Computed values

DFT (PBEsol) gives an α-In2Se3-type monolayer of In2SSe2 (Se-In-S-In-Se from the bottom) (in a form with sixfold metals and the middle anion off-centre, on the polar form's lattice) (remark: not checked against measurements) a relative energy with respect to the polar structure of 55.13 meV per 5-atom cell.

r2SCAN meta-GGA predicts that an α-In2Se3-type monolayer of AlGaSe2Te (Se-Al-Te-Ga-Se from the bottom) (the polar form is the one with its fourfold metal below, in a form with the polarity reversed, on its own relaxed lattice) (remark: not checked against measurements; the gap closes away from the polar form, so it's sensitive to the k-mesh; the polar form is unstable) has a relative energy with respect to the polar structure of -361.98 meV per 5-atom cell.

r2SCAN meta-GGA gives monolayer In2S3 in the α-In2Se3 structure (at -2% biaxial strain, in a form with sixfold metals and the middle anion off-centre, on the polar form's lattice) (remark: not checked against measurements) a relative energy with respect to the polar structure of -38.06 meV per 5-atom cell.

r2SCAN meta-GGA predicts that an α-In2Se3-type monolayer of In2Se2Te (Se-In-Se-In-Te from the bottom) (the polar form is the one with its fourfold metal below, in a form with sixfold metals and the middle anion centred (AbCaB), on its own relaxed lattice) (remark: not checked against measurements) has a relative energy with respect to the polar structure of 205.66 meV per 5-atom cell.